{"formula": "Ti2N (dititanium nitride)", "sg": "P4_2/mnm", "case": "Fe_{i} migration", "xc": "r2SCAN meta-GGA", "magnetic moment of Fe in the lowest-energy state [μ_B]": 0.55, "ground-state relaxation volume [Å3]": 9.4, "nearest iron-titanium separation in the lowest-energy state [angstrom]": 2.07, "nearest iron-nitrogen separation in the lowest-energy state [angstrom]": 2.22}
{"formula": "NbN", "sg": "P-6m2", "case": "Fe on N's site", "xc": "optB86b-vdW on r2SCAN geometries", "Fe site moment, m(Fe) [μ_B]": 0}
{"formula": "RuTi", "sg": "Pm-3m", "case": "Fe migration by the vacancy mechanism, on Ru's site, paired with a vacancy of Ru", "xc": "PBEsol on r2SCAN geometries", "Fe magnetic moment at the saddle point [μ_B]": 0}